Simulation summary

Ti₄N₅ [#87] was studied in r2SCAN, where its shear modulus equals 169 GPa and its elastic modulus (E) equals 409 GPa.